First-principles data

PBE run on PbGe (R-3m), (11-20) surface, 3.4 Å film (remark: doubtful) finished: DOS near E_F (about ±0.2 eV) = 0.605 states/eV per atom
r2SCAN run on hexagonal tantalum niobium carbide Ta2NbC3 (P-62m), (10-11) slab, slab thickness = 7.5 Å finished: DOS near E_F (about ±0.2 eV) = 0.310 states/eV per atom
r²SCAN+SOC run on rhombohedral AgAl intermetallic (R-3m), (11-20) slab, slab thickness = 4.4 Å finished: DOS near E_F (about ±0.2 eV) = 0.643 states/eV per atom
PBEsol run on orthorhombic NiSi (Pnma), (100) slab, slab thickness = 10.3 Å finished: DOS near E_F (about ±0.2 eV) = 0.416 states/eV per atom
LDA run on SnCuO2 (P4mm), sheet, 2 layers (remark: doubtful) finished: DOS near E_F (about ±0.2 eV) = 0.297 states/eV per atom
r2SCAN run on orthorhombic Ti3CN2 (Cmmm), (010) slab, slab thickness = 12.7 Å finished: DOS near E_F (about ±0.2 eV) = 0.354 states/eV per atom
PBE run on TiGeSi (Imm2) finished: DOS near E_F (about ±0.2 eV) = 0.525 states/eV per atom, average Fermi velocity = 5.682 10⁵ m/s
PBE run on PdAl intermetallic, (110) film, t ≈ 9 Å, outermost Al atoms replaced with Ti finished: DOS near E_F (about ±0.2 eV) = 0.740 states/eV per atom
r2SCAN run on orthorhombic niobium tungsten oxide NbWO4 (Cmmm) finished: DOS near E_F (about ±0.2 eV) = 0.473 states/eV per atom
LDA run on tetragonal CoCuAl2 intermetallic (P4/mmm), (110) slab, slab thickness = 4.0 Å finished: DOS near E_F (about ±0.2 eV) = 0.818 states/eV per atom, spin polarization ratio near the Fermi energy = -13.52 %, largest on-site spin moment = 0.302 μB
PBEsol run on cubic S (Pm-3m), (11-20) slab, slab thickness = 16.0 Å finished: DOS near E_F (about ±0.2 eV) = 0.473 states/eV per atom
SCC-DFTB (tight binding) run on hcp Ag (P63/mmc), (10-10) slab, slab thickness = 9.9 Å finished: DOS near E_F (about ±0.2 eV) = 0.305 states/eV per atom